Computed values

Q: What does r2SCAN meta-GGA give for Sr2Np2O7 (P21/m)?
A: The absolute local spin moment on Np including SOC is 1.56 Bohr magnetons.

Q: What does r2SCAN+rVV10 shifted to the HSE06 gap give for In2Sn2S5 (C2/m)?
A: The index of refraction at 59° to the a-axis for a wavelength of 589 nm is 2.75, the refractive index n for 589 nm light polarised at 30° to the c axis is 3.61 and the refractive index for 589 nm light polarised parallel to the b-axis is 3.69.

Q: What does r2SCAN with spin–orbit coupling give for Sr6P2NBr3 (C2/m)?
A: The r2SCAN band gap with spin-orbit coupling is 1.90 eV.

Task: estimate the r2SCAN meta-GGA result for SrThF6 (Fm-3m).
Answer: d_NN(Th–F) 2.24 angstrom and d_NN(Sr–F) 2.42 angstrom